First-principles data

Ti on V's site in V2AlC in P63/mmc was studied in optB86b-vdW on r2SCAN geometries (remark: not checked against measurements), where its solution energy (against bulk Ti and bulk V) equals -0.39 eV.
Co interstitial in a-GeS₂ (net charge -1, Fermi energy at midgap, cell average over ground-state sites) was studied in r2SCAN+rVV10 on r2SCAN geometries (remark: not checked against measurements; a learned potential made the glass; the guest binds to a flaw of the glass in some cells), where its solution energy (against bulk Co) equals -0.15 eV and its solution energy (against a free Co atom) equals -5.05 eV.
Zr-site Sc in zirconium(IV) carbide in Fm-3m was studied in r²SCAN (remark: not checked against measurements), where its solution energy (against bulk Sc and bulk Zr) equals 0.97 eV.
Within RPBE on r2SCAN geometries, In at an interstitial site in Ta₅N₆ in P6₃/mcm (remark: not checked against measurements; it pushes an atom of Ta off its site) is found to have a solution energy (against bulk In) of 5.19 eV.
Within r²SCAN, an extra Co atom in amorphous AlN (charge 0, mean over cells' lowest sites) (remark: not checked against measurements; a learned potential made the glass) is found to have a solution energy (against bulk Co) of 1.72 eV and a solution energy (against a free Co atom) of -2.91 eV.
N-site Ir in tantalum(III) nitride in P-62m was studied in r²SCAN (remark: not checked against measurements; may not be converged with the cell's size), where its solution energy (against bulk Ir and N2) equals 8.23 eV.
Within PBEsol on r2SCAN geometries, Rh interstitial in a-GeSe₂ (net charge -1, Fermi energy at midgap, cell average over ground-state sites) (remark: not checked against measurements; a learned potential made the glass; the guest binds to a flaw of the glass in some cells) is found to have a solution energy (against bulk Rh) of -0.68 eV and a solution energy (against a free Rh atom) of -7.35 eV.
Ni interstitial in a-As₂Se₃ (net charge +3, Fermi energy at midgap, cell average over ground-state sites) was studied in HSE06 on r2SCAN geometries (remark: not checked against measurements; a learned potential made the glass; charge or spin leaves the guest in some cells; an electronic state is unsure; the guest binds to a flaw of the glass in some cells), where its solution energy (against a free Ni atom) equals -2.09 eV.
Co interstitial in a-Si₄O₅N₂ (net charge +3, Fermi energy at midgap, cell average over ground-state sites) was studied in DD-PBE0 on r2SCAN geometries (remark: not checked against measurements; a learned potential made the glass; charge or spin leaves the guest in some cells; an electronic state is unsure), where its solution energy (against a free Co atom) equals 3.05 eV.
Nb at an interstitial site in ditantalum carbide in P-3m1 was studied in r²SCAN (remark: not checked against measurements; a lower, disordered structure isn't counted), where its solution energy (against bulk Nb) equals 8.56 eV.
Within r²SCAN, the bound Cl–vacancy pair, with the vacancy on the Nb site, in Nb₄N₃ in I4/mmm (minimum-energy V_Nb site, Cl neighbors: 5 Nb + 8 N, incl. E_f(V_Nb), μ_Cl from Cl₂(g), μ_Nb from elemental Nb) (remark: not checked against measurements) is found to have a solution energy (without zero-point energy) of 1.37 eV and a solution energy (with zero-point energy) of 1.41 eV.
Pd at an interstitial site in Ti₂AlN in P6₃/mmc was studied in optB86b-vdW on r2SCAN geometries (remark: not checked against measurements), where its solution energy (against bulk Pd) equals 0.75 eV.
Si-site Rh in tungsten silicide in I4/mmm was studied in RPBE on r2SCAN geometries (remark: not checked against measurements; may not be converged with the cell's size), where its solution energy (against bulk Rh and bulk Si) equals 1.91 eV.
Al-site Bi in rhodium aluminide in Pm-3m (rich limits from the elemental reference phases or the onset of spontaneous vacancy formation, neglecting secondary compound phases) was studied in r²SCAN (remark: not checked against measurements), where its solution energy (Rh-rich, Bi from bulk Bi) equals 3.12 eV and its solution energy (Al-rich, Bi from bulk Bi) equals 4.90 eV.
Ta interstitial in a-Al₂O₃ (net charge +1, Fermi energy at midgap, cell average over ground-state sites) was studied in r²SCAN (remark: not checked against measurements; a learned potential made the glass), where its solution energy (against bulk Ta) equals 3.01 eV and its solution energy (against a free Ta atom) equals -4.91 eV.
Within r²SCAN, Ti on Mo's site in Mo3Al in Pm-3n (rich limits set by the pure elements or spontaneous vacancies, ignoring other compounds) (remark: not checked against measurements) is found to have a solution energy (Mo-rich, Ti from bulk Ti) of -0.42 eV and a solution energy (Al-rich, Ti from bulk Ti) of -0.77 eV.
Within PBEsol on r2SCAN geometries, Mg at an interstitial site in molybdenum monocarbide in P-6m2 (remark: not checked against measurements) is found to have a solution energy (against bulk Mg) of 8.14 eV.
Ni-site Hf in Ni₂Al₃ in P-3m1 (rich limits from the elemental reference phases or the onset of spontaneous vacancy formation, neglecting secondary compound phases) was studied in r²SCAN (remark: not checked against measurements; may not be converged with the cell's size), where its solution energy (Ni-rich, Hf from bulk Hf) equals 4.09 eV and its solution energy (Al-rich, Hf from bulk Hf) equals 2.49 eV.
Within DD-PBE0 on r2SCAN geometries, Ag interstitial in a-Si₄O₅N₂ (net charge -1, Fermi energy at midgap, cell average over ground-state sites) (remark: not checked against measurements; a learned potential made the glass) is found to have a solution energy (against a free Ag atom) of 0.21 eV.
Within r²SCAN, Nb-site Y in columbium carbide in Fm-3m (rich limits from the elemental reference phases or the onset of spontaneous vacancy formation, neglecting secondary compound phases) (remark: not checked against measurements) is found to have a solution energy (Nb-rich, Y from bulk Y) of -0.66 eV and a solution energy (C-rich, Y from bulk Y) of -0.73 eV.
B-site Ga in zirconium boride in P6/mmm (rich limits from the elemental reference phases or the onset of spontaneous vacancy formation, neglecting secondary compound phases) was studied in RPBE on r2SCAN geometries (remark: not checked against measurements; may not be converged with the cell's size), where its solution energy (Zr-rich, Ga from bulk Ga) equals 1.48 eV and its solution energy (B-rich, Ga from bulk Ga) equals 2.98 eV.
Interstitial I in Al in Fm-3m (most stable site, I takes a site of Al and pushes that atom out, I next to 13 Al, host Al displaced off the lattice sites, I taken from HI with release of H2) was studied in r2SCAN+rVV10 on rescaled r2SCAN geometries (remark: not checked against measurements; the small cell strains the interstitial, raising its energy), where its solution energy (without zero-point energy) equals 6.39 eV and its solution energy (with zero-point energy from r2SCAN) equals 6.40 eV.
Within RPBE on r2SCAN geometries, Ta-site Zn in Ta₄N₅ in I4/m (remark: not checked against measurements) is found to have a solution energy (against bulk Zn and bulk Ta) of 2.79 eV.
Cl trapped at a vacancy of Ti in TiB2 in P6/mmm (Cl next to 6 B and 2 Ti, including the vacancy's formation, Cl taken from HCl with release of H2, removed Ti referred to the pure element) was studied in RPBE on rescaled r2SCAN geometries (remark: not checked against measurements), where its solution energy (without zero-point energy) equals 11.14 eV and its solution energy (with zero-point energy from r2SCAN) equals 11.15 eV.